amorphous InGaZnO4 of low density (5.24 g/cm³), O atom (bonded to 2 Ga and 1 Zn; 3.15 Å from the defect) at interstitial H (charge -1; as a hydroxyl; nearest metals Zn at 2.4 Å, Zn at 2.4 Å, Ga at 2.6 Å, In at 2.9 Å and In at 3.5 Å) by HSE06 on r²SCAN geometries (remark: such values missed their lab check; a learned potential made the glass; it may ionize in a larger cell; metals trap two of the electrons, and in HSE06 such forms are almost never as stable as charge +1) → ¹⁷O C_Q 5.59 MHz